Calculated properties

crystal, method, remark, Mo–V pair migration energy (Cu sites) [eV]
intragranular diffusion of Mo in bulk Cu, RPBE, the same calculation in r2SCAN missed its lab check, 0.90